First-principles data

[DFT (r2SCAN)] tetragonal Hf3Mn2Rh [P4/mmm, tetragonal]: volume = 16.1 Å³ per atom
[r2SCAN+rVV10] monoclinic BiInSe2 [C2/m, monoclinic]: electrons per atom (filled shells, In 5p) = 1.6, electrons per atom (filled shells, Se 4p) = 4.5, band centre from the Fermi level (filled shells, Se 4p) = -2.81 eV